Simulation summary

diamond-cubic Ge, substitutional Si atom (Si$_{Ge}$), at the experimental lattice parameter, q = 0, point group T$_d$ by RPBE -> mean Si–Ge distance over 4 neighbors of the defect Si atom in a 64-site cell with one k-point 2.403 Å